the tantalum pentoxide (010) surface (No. 65) (thickness t = 13.0 Å) was studied in PBEsol, where its ionisation energy equals 5.64 eV.
the CsKTe3 (110) surface (No. 36) (thickness t = 13.9 Å) was studied in PW91, where its ionisation energy equals 4.19 eV.